Computed values

According to DFT-r2SCAN, orthorhombic Zr₂Co₃Pt₃ in Pmmm has a ρλ along the worst axis of 44.8 ×10⁻¹⁶ Ω m² and a current spin polarisation P of -25 %.
At the DFT-r2SCAN level, PdCuZn6 in R-3m shows a ρλ along the worst axis of 9.91 ×10⁻¹⁶ Ω m².
According to DFT-r2SCAN, orthorhombic La₂Cu₃Si in Fmmm has a ρλ along the worst axis of 24.8 ×10⁻¹⁶ Ω m².
At the r2SCAN+rVV10 level, orthorhombic ordered Hf₀.₇₅Zr₀.₂₅Bi in Pmmn shows a ρλ along the worst axis of 20.5 ×10⁻¹⁶ Ω m².
According to DFT-r2SCAN, Ti2CoCu in P4/mmm has a ρλ along the worst axis of 13.9 ×10⁻¹⁶ Ω m² and a current spin polarisation P of 75 %.
According to r2SCAN+rVV10, Tl3Cr2PaSe6 in C2/m has a ρλ along the worst axis of 56.3 ×10⁻¹⁶ Ω m² and a current spin polarisation P of 100 %.
According to r2SCAN+rVV10, rhombohedral BaRh in R-3m has a ρλ along the worst axis of 115 ×10⁻¹⁶ Ω m² and a current spin polarisation P of 18 %.
According to DFT-r2SCAN, tetragonal La₄Ir₂Ge in I-42d has a ρλ along the worst axis of 55.7 ×10⁻¹⁶ Ω m².
At the DFT-r2SCAN level, Fe2P-type Pt2Ge in P-62m shows a ρλ along the worst axis of 26.5 ×10⁻¹⁶ Ω m².
According to DFT-r2SCAN, orthorhombic Ba₂SrAl₂Sn₂ in Immm has a ρλ along the worst axis of 370 ×10⁻¹⁶ Ω m².
According to DFT-r2SCAN, Ca2Au5Ga4 in Fmmm has a ρλ along the worst axis of 22.0 ×10⁻¹⁶ Ω m².
At the DFT-r2SCAN level, monoclinic CaCrAl₁₁ in C2/m shows a ρλ along the worst axis of 28.0 ×10⁻¹⁶ Ω m².
At the r2SCAN+rVV10 level, tetragonal Ba₂IrBiN in P4/mmm shows a ρλ along the worst axis of 146 ×10⁻¹⁶ Ω m².
At the DFT-r2SCAN level, trigonal Sc₃Au₄Zn₂In₂ in P-3m1 shows a ρλ along the worst axis of 16.7 ×10⁻¹⁶ Ω m².
At the DFT-r2SCAN level, orthorhombic Y₃ScIn in Cmcm shows a ρλ along the worst axis of 89.4 ×10⁻¹⁶ Ω m².
At the DFT-r2SCAN level, tetragonal TiPd₅Cu₂ in I4/mmm shows a ρλ along the worst axis of 36.9 ×10⁻¹⁶ Ω m².
At the DFT-r2SCAN level, orthorhombic BaAg₄ in Fmmm shows a ρλ along the worst axis of 51.2 ×10⁻¹⁶ Ω m².
At the DFT-r2SCAN level, tetragonal Sr₂RhPdN in P4/mmm shows a ρλ along the worst axis of 102 ×10⁻¹⁶ Ω m².
At the DFT-r2SCAN level, orthorhombic YMn₆Co₆ in Immm shows a ρλ along the worst axis of 20.9 ×10⁻¹⁶ Ω m² and a current spin polarisation P of 52 %.
At the DFT-r2SCAN level, tetragonal PrRh₂Ge₂ in I4/mmm shows a ρλ along the worst axis of 20.3 ×10⁻¹⁶ Ω m².
At the DFT-r2SCAN level, La4Ag3Au in P4/mmm shows a ρλ along the worst axis of 16.8 ×10⁻¹⁶ Ω m².
According to DFT-r2SCAN, hexagonal MgPdSn in P-62m has a ρλ along the worst axis of 19.9 ×10⁻¹⁶ Ω m².
At the DFT-r2SCAN level, tetragonal Ni₄CuAl₅ in P4/mmm shows a ρλ along the worst axis of 11.5 ×10⁻¹⁶ Ω m².
At the DFT-r2SCAN level, orthorhombic SrCrN₂ in Cmce shows a ρλ along the worst axis of 391 ×10⁻¹⁶ Ω m².